{"compound": "La6CoNiSn2", "space_group": "I4/mmm, no. 139", "method": "DFT (r2SCAN)", "density of electronic states at εF [per eV per atom]": 0.49}